Computed values

With r2SCAN, we obtain for Ag_Mg in hexagonal MgCu2 (P63/mmc, no. 194) (1 out of 12) an electronic DOS in a window of about ±0.4 eV centered on the Fermi energy of 0.357 states/eV per atom. With HSE06, we obtain for the (10-10) surface of GdLa2O3 (P-3m1) (6.1 Å film) a total magnetic moment per atom of 1.19 μB/atom. Calculations on Ca2BiF (P21/c) with HSE06 yield a volume per atom of 26.5 Å3/atom. Calculations on K_Hf (13-fold site) in tetragonal Hf3Te2 (I4/mmm, no. 139) (1 out of 15) with MACE-MPA-0 (machine-learned potential) (remark: doubtful: it includes the strain energy of another functional's geometry) yield a substitution energy E_sub of 2.62 eV. Calculations on tetragonal Ir5ZnAl4 (P4/mmm, no. 123) with r2SCAN yield an a-axis length of 2.991 Å, a unit-cell parameter c of 14.99 Å, a ρ of 14.05 g/cc, a mean nearest-neighbour distance of 2.567 Å and a shortest interatomic distance d_min of 2.539 Å. With HSE12, we obtain for Ta3NbV2C6 (P3m1) an electronic DOS in a window of about ±0.4 eV centered on the Fermi energy of 0.283 states/eV per atom. With vdW-DF3-opt1, we obtain for orthorhombic MoPt2 (Immm, no. 71) an electronic DOS in a window of about ±0.2 eV centered on the Fermi energy of 0.632 states/eV per atom and an average Fermi velocity of 5.192 10⁵ m/s. With HSE06, we obtain for trigonal SnTe2 (P-3m1, no. 164) (remark: doubtful: it includes the strain energy of another functional's geometry) a formation energy of -0.08 eV/atom. Calculations on a trigonal Ti2V4W3(10-10) slab (P-3m1, no. 164) (t_film = 11.3 Å) with r²SCAN+D3(BJ) yield a WF of 3.78 eV. With rVV10, we obtain for a sheet of LiScI4 (C2/m) (4 layers) an ionization energy of 6.16 eV. Calculations on cubic TaCo4Cu (F-43m, no. 216) with PBEsol yield an electronic DOS in a window of about ±0.4 eV centered on the Fermi energy of 1.245 states/eV per atom, an electron spin polarization in an energy window around EF of -44.06 % and a maximum local spin moment of 0.764 Bohr magnetons. Calculations on monoclinic ordered Hf0.5Ti0.5S2 (P21, no. 4) with HSE06 yield a volume per atom of 18.7 Å3/atom. With MS-B86bl, we obtain for a tetragonal SrScAs(100) slab (P4/nmm, no. 129) (t_film = 10.6 Å) a calculated band gap Eg of 0.00 eV. Calculations on a monoclinic Ti3MoC4(010) slab (C2/m, no. 12) (t_film = 6.1 Å) with r2SCAN yield an electronic DOS in a window of about ±0.2 eV centered on the Fermi energy of 0.458 states/eV per atom. With r2SCAN, we obtain for a tetragonal ordered Cd0.5Zn0.5S(100) slab (P-4m2, no. 115) (t_film = 17.7 Å) an ionization energy of 6.21 eV. Calculations on a (100) film of MgScZr (roughly 8 Å in thickness, outermost Mg sites occupied by Al) with PBEsol yield a WF of 3.40 eV. With r²SCAN+rVV10, we obtain for monoclinic ordered Hf2NiAs0.25P0.75 (Cm, no. 8) (remark: doubtful: it includes the strain energy of another functional's geometry) a formation energy of -1.01 eV/atom. With PBEsol, we obtain for TiRuIrAl (F-43m) a formation energy of -0.97 eV/atom. Calculations on Al_Zn in hexagonal Hf4ZnInN2 (P-6m2, no. 187) (1 out of 4) with PBEsol yield an electronic DOS in a window of about ±0.4 eV centered on the Fermi energy of 0.331 states/eV per atom. Calculations on Va_Mo[0] (site 6 of 7) in orthorhombic ordered W0.25Mo1.75N (Pmm2, no. 25) (24-atom host supercell, chemical potentials taken from the elemental phases) with PBEsol yield a defect formation enthalpy ΔHf of 1.81 eV. Calculations on Va_Fe[0] (site 1 of 2) in trigonal Ba2LaFe3O9 (P-3m1, no. 164) (cell size N_atoms = 45) with HSE06 yield an electronic DOS in a window of about ±0.4 eV centered on the Fermi energy of 0.056 states/eV per atom, an electron spin polarization in an energy window around EF of 99.75 %, a net magnetic moment of the simulation cell (spin only) of 31 Bohr magnetons and a maximum local spin moment of 3.770 Bohr magnetons. Calculations on Nb_Si (site 2 of 4) in triclinic SiO2 (P1, no. 1) (dopant: Nb, 12.5%) with LDA yield a net magnetic moment of the simulation cell (spin only) of 1 Bohr magnetons. Calculations on Va_La[0] in trigonal LaSc2NO2 (P-3m1, no. 164) (cell size N_atoms = 54) with r2SCAN yield an electronic DOS in a window of about ±0.4 eV centered on the Fermi energy of 0.243 states/eV per atom. With r2SCAN, we obtain for a hexagonal EuPdP(11-20) slab (P63/mmc, no. 194) (t_film = 8.2 Å) a calculated band gap Eg of 0.00 eV. With PBEsol, we obtain for Li_Zn in tetragonal La3Zn2Ga (P4/mmm, no. 123) (1 out of 8) an electronic DOS in a window of about ±0.4 eV centered on the Fermi energy of 0.906 states/eV per atom. With PET-MAD-S 1.6+D3(BJ) (machine-learned potential), we obtain for a trigonal ordered Cd0.75Hg0.25S0.5Te0.5(11-20) slab (P3m1, no. 156) (t_film = 8.7 Å) a surface energy γ of 0.31 J m-2. With HSE06, we obtain for an orthorhombic Ca2HfO4(100) slab (Pbam, no. 55) (t_film = 11.4 Å) a calculated band gap Eg of 3.65 eV. With HSE06, we obtain for a sheet of Ta2Mo3S10 a WF of 6.08 eV. With r2SCAN, we obtain for Zn_Ni in tetragonal HfNiSi2 (P4/nmm, no. 129) (1 out of 8) an electronic DOS in a window of about ±0.4 eV centered on the Fermi energy of 0.528 states/eV per atom. With r2SCAN, we obtain for Ni_Pt (4-fold site) in orthorhombic Ba2Pt3CuGe4 (C222, no. 21) (1 out of 9) a substitution energy E_sub of 1.03 eV. With PBEsol, we obtain for a monoclinic FeSeO(010) slab (P21/c, no. 14) (t_film = 10.3 Å) a WF of 5.06 eV. Calculations on Si_Li in rhombohedral LiLa2FeO6 (R-3, no. 148) (1 out of 4) with r²SCAN+rVV10 (remark: not the ground state) yield a net magnetic moment of the simulation cell (spin only) of 15 Bohr magnetons and a maximum local spin moment of 3.183 Bohr magnetons.